{"formula": "Cs3Sc2NpS6", "sg": "C2/m", "xc": "r2SCAN+rVV10", "nearest-neighbour bond length d(Sc–S) [Å]": 2.64, "nearest-neighbour bond length d(Np–S) [Å]": 2.80, "nearest-neighbour bond length d(Cs–S) [Å]": 3.36}
{"formula": "LaPdSb", "sg": "P6_3/mmc", "xc": "r2SCAN+rVV10", "nearest-neighbour bond length d(Pd–Sb) [Å]": 2.66, "nearest-neighbour bond length d(La–Pd) [Å]": 3.36}